First-principles data

| crystal | space group | method | electron effective mass [electron masses] |
|---|---|---|---|
| Fr₂NpCl₆ | No. 225 | r2SCAN+rVV10 | 9.00 |